DFT results

[r2SCAN + spin-orbit coupling] KPaPd2Sb2 (space group P-3m1): valence-band spin-splitting energy = 0.00 meV, spin-splitting parameter α of the valence band = 0.00 eV Å, conduction-electron spin splitting = 0.00 meV, conduction band spin splitting parameter αc = 0.00 eV Å
[r²SCAN] Mg3RhAu2Ga3 (space group P-62m): nearest-neighbour bond length d(Rh–Ga) = 2.56 angstrom, nearest-neighbour bond length d(Au–Ga) = 2.71 angstrom, nearest-neighbour bond length d(Mg–Rh) = 2.80 angstrom
[r²SCAN] V5W2Cr (space group I4/mmm): DOS at EF with SOC = 1.02 per eV per atom, E_coh with spin-orbit coupling = 5.23 eV atom⁻¹
[r²SCAN] Sr2Rh3As2 (space group C2/m): electric field gradient Vzz at Sr = -7.62 ×10²¹ V/m², asymmetry parameter η of the Sr EFG tensor = 0.63, magnitude of the Sr quadrupole coupling constant = 56.2 MHz, maximum strontium nuclear quadrupole resonance (NQR) frequency = 9.06 MHz, electric field gradient Vzz at As = -6.72 ×10²¹ V/m², asymmetry parameter η of the As EFG tensor = 0.53
[r2SCAN+rVV10] CdIn2Se4 (space group I-42m): Cd 4d PDOS per atom integrated over occupied states = 10, centroid of the occupied Cd 4d PDOS (E_VBM = 0) = -7.81 eV, In 5s PDOS per atom integrated over occupied states = 1.0, centroid of the occupied In 5s PDOS (E_VBM = 0) = -5.77 eV, In 5p PDOS per atom integrated over occupied states = 1.6, Se 4p PDOS per atom integrated over occupied states = 4.7
[r2SCAN+rVV10] NdSbTe (space group P4/nmm): imaginary part of the interband dielectric function at 0.5 eV = 7.1, imaginary part of the interband dielectric function at 0.75 eV = 8.9, imaginary part of the interband dielectric function at 1 eV = 11, imaginary part of the interband dielectric function at 1.25 eV = 15, imaginary part of the interband dielectric function at 1.5 eV = 7.8, imaginary part of the interband dielectric function at 2 eV = 5.5
[r²SCAN] La2Ni3RuP4 (space group P-4m2): saturation magnetisation μ_0M_s = 0.047 T, spin polarization at the Fermi level = 13 %
[r2SCAN+U] Sr6CrRu2O12 (space group C2/m): electric field gradient Vzz at Cr = -1.71 ×10²¹ V/m², asymmetry parameter η of the Cr EFG tensor = 0.04, magnitude of the Cr quadrupole coupling constant = 6.21 MHz, maximum chromium nuclear quadrupole resonance (NQR) frequency = 3.11 MHz, electric field gradient Vzz at Ru = -2.21 ×10²¹ V/m², asymmetry parameter η of the Ru EFG tensor = 0.13
[r2SCAN+rVV10] C12H12Br4CuN2 (space group P-1): N 2p PDOS per atom integrated over occupied states = 3.4, centroid of the occupied N 2p PDOS (E_VBM = 0) = -5.74 eV, H 1s PDOS per atom integrated over occupied states = 0.7, centroid of the occupied H 1s PDOS (E_VBM = 0) = -6.01 eV, Cu 3d PDOS per atom integrated over occupied states = 9.4, centroid of the occupied Cu 3d PDOS (E_VBM = 0) = -2.52 eV
[r²SCAN] Nb3Mo2Ir (space group Cmmm): free-carrier plasma energy without interband screening = 4.91 eV, lowest unscreened intraband plasma energy over electric-field directions = 4.61 eV, lowest plasmon excitation energy = 11.70 eV, plasmonic quality factor −ε1/ε2 at 633 nm = 0.26, absorptance averaged over the solar spectrum in the opaque limit = 34 %, visible transmittance T_vis at a film thickness of 10 nm = 12 %
[r2SCAN+U] YNi(SO4)(OH)3 (space group Pnma): bandgap pressure coefficient αP = -26.5 meV/GPa, theoretical V(dE_g/dV) = 2.15 eV, theoretical derivative of the smallest direct gap with respect to ln V = 2.09 eV, logarithmic volume derivative of the magnetic moment = 0.01, bulk modulus of elasticity = 81.0 GPa
[r²SCAN] BaCa2LaCo (space group P4/mmm): nearest-neighbour bond length d(La–Co) = 2.63 angstrom, nearest-neighbour bond length d(Ca–Co) = 2.98 angstrom, nearest-neighbour bond length d(Ba–Ca) = 3.97 angstrom
[r²SCAN] Rh3AuAl4 (space group P4/mmm): imaginary part of the interband dielectric function at 0.5 eV = 38, imaginary part of the interband dielectric function at 0.75 eV = 36, imaginary part of the interband dielectric function at 1 eV = 35, imaginary part of the interband dielectric function at 1.25 eV = 29, imaginary part of the interband dielectric function at 1.5 eV = 21, imaginary part of the interband dielectric function at 2 eV = 13
[r²SCAN] Y3Ag3In8 (space group Immm): nearest-neighbour bond length d(Ag–In) = 2.83 angstrom, closest Ag–Ag contact distance = 2.86 angstrom, closest In–In contact distance = 2.87 angstrom, nearest-neighbour bond length d(Y–Ag) = 3.23 angstrom, nearest-neighbour bond length d(Y–In) = 3.30 angstrom
[r²SCAN] ScZnSn (space group P6_3/mmc): spectral reflectance R(λ) at 450 nm = 51 %, spectral reflectance R(λ) at 550 nm = 50 %, spectral reflectance R(λ) at 633 nm = 54 %, spectral reflectance R(λ) at 650 nm = 55 %
[r²SCAN] Mg8Ir2In (space group C2/m): g(EF) = 0.31 per eV per atom
[r²SCAN] K2SrF4 (space group Pbam): average volume of potassium atoms by Bader partitioning = 19.3 Å³, average volume of strontium atoms by Bader partitioning = 17.4 Å³, average volume of fluorine atoms by Bader partitioning = 18.0 Å³
[r2SCAN+U+rVV10] MnAl2Cl8 (space group C2/c): net spin moment = 0.00 μ_B/atom
[r²SCAN] LuNi4Sn (space group F-43m): formation energy per atom = -0.36 eV atom⁻¹
[r²SCAN] W5Mo4Cr (space group P4/mmm): formation energy per atom = 0.04 eV atom⁻¹
[r²SCAN] TiRu3Al2 (space group P4/mmm): g(EF) = 0.69 per eV per atom
[r2SCAN+rVV10] Rb3InI4 (space group Cmmm): energy spacing of the two uppermost valence bands = 0.95 eV
[r²SCAN] CuAm3GeS7 (space group P6_3): ρλ along the worst axis = 571 ×10⁻¹⁶ Ω m², current spin polarization = 100 %
[r²SCAN] CaInSn (space group P6_3/mmc): g(EF) = 0.11 per eV per atom